An ultrathin sheet of WMoSeTe₃ [Pm] (2 layers thick) was studied in PBE0@PBE (remark: doubtful), where its electron affinity equals 3.46 eV. Within HSE06@PBE, CdZrN₂(10-10) [R-3m] (3.8-Å-thick slab) is found to have an electron affinity of 4.06 eV. Within DFT-PBE, InGaAl₂N₄(010) [Cm] (8.1-Å-thick slab) is found to have an electron affinity of 4.07 eV. Within DFT-PBE, Cd₃HgZnTe₅(010) [Cm] (9.1-Å-thick slab) is found to have an electron affinity of 3.83 eV.